Calculated properties

| Crystal | Symmetry | Theory | Result |
|---|---|---|---|
| tetragonal ordered SnTe0.2Se0.8 | I4, No. 79 | r²SCAN+rVV10 | energy of formation -0.40 eV/atom |
| ScMo | Imma | r2SCAN meta-GGA | interband ε2 (0.5 eV) 34; interband ε2 (0.75 eV) 26; interband ε2 (1 eV) 28; interband ε2 (1.25 eV) 27; interband ε2 (1.5 eV) 26; interband ε2 (2 eV) 24 |
| TaV5Pt2 | P-4m2 | r2SCAN meta-GGA | plasma frequency 2.56 eV; rms Fermi velocity 2.02 ×10⁵ m/s; resistivity times mean free path 16.5 ×10⁻¹⁶ Ω m²; lowest plasma frequency 2.45 eV; highest plasma frequency 2.75 eV; resistivity times mean free path along best axis 14.3 ×10⁻¹⁶ Ω m² |
| rhombohedral Br6Na2Pt | R-3, No. 148 | r²SCAN+rVV10 shifted to the HSE06 gap | refractive index at long wavelengths 2.16; electronic permittivity 4.67; refractive index at 589 nm 2.35; birefringence at long wavelengths 0.031; birefringence at 589 nm 0.052; Abbe number 6.3 |
| K2HgCdF6 | P21/c | r²SCAN shifted to the HSE06 gap | refractive index at long wavelengths 1.54; electronic permittivity 2.36; refractive index at 589 nm 1.55; birefringence at long wavelengths 0.002; birefringence at 589 nm 0.002; Abbe number 47 |
| BaSrAuBi | F-43m | r²SCAN+rVV10 | mean Bader basin volume (Ba) 27.6 Å³; mean Bader basin volume (Sr) 21.2 Å³; mean Bader basin volume (Au) 37.5 Å³; mean Bader basin volume (Bi) 46.8 Å³ |
| orthorhombic MnO2Zn | Pna2_1, No. 33 | r2SCAN meta-GGA | Neel temperature 285 K; mean field temperature 462 K; Curie Weiss temperature -461 K; magnon bandwidth 49 meV; fastest magnon speed 16 km/s; slowest magnon speed 11 km/s |
| monoclinic Cl4HgInTl | C2/m, No. 12 | r²SCAN+rVV10 | band centre from the valence band top (filled shells, In 5s) -7.54 eV; electrons per atom (filled shells, In 5p) 1.3; electrons per atom (filled shells, Cl 3p) 5.4; band centre from the valence band top (filled shells, Cl 3p) -2.64 eV |
| cubic At6Cs2NaY | Fm-3m, No. 225 | r²SCAN+rVV10 | energy of formation -1.43 eV/atom |
| HfTi2Ni2 | P4/mbm | r2SCAN meta-GGA | states at Fermi level with spin-orbit coupling 0.95 per eV per atom; cohesive energy with spin-orbit coupling 5.17 eV/atom |
| tetragonal SSbY | I4/mmm, No. 139 | r2SCAN meta-GGA | volume 24.0 Å³/atom |
| monoclinic Ag4Ga3Mg | C2/m, No. 12 | r2SCAN meta-GGA | states at the Fermi level per eV per atom of its element (Ag 4d) 0.055; states at the Fermi level per eV per atom of its element (Ga 4s) 0.12; states at the Fermi level per eV per atom of its element (Ga 4p) 0.39 |